Computed values

| Compound | System | Method | Remark | E_bind (>0 if bound) with respect to 2 separate F_i at 5.9 Å inside a-In3GaZn2O8, EF at the a-In3GaZn2O8 valence-band maximum [eV] | BE (positive if bound) vs. 2 separate interstitial F 5.9 Å into a-In3GaZn2O8, EF at the a-In3GaZn2O8 gap centre [eV] |
|---|---|---|---|---|---|
| oxygen vacancy with 2 incorporated fluorine atoms near the interface of amorphous Al2O3 on amorphous In3GaZn2O8 | 2.6 Å into the a-In3GaZn2O8 from interface 1 | HSE06 | one site in one model; the defect moves or rebonds away from this site; a lower structure may be missing; not checked against measurements | 1.98 | 1.98 |